grain-boundary diffusion of Co along the (20-21)[1-210] symmetric tilt boundary of hcp Ru by r2SCAN meta-GGA (remark: this method missed its lab check) -> migration energy of the substitutional cobalt–ruthenium vacancy complex along [1-210] 1.28 eV, migration energy of the substitutional cobalt–ruthenium vacancy complex along [10-1-4] 2.45 eV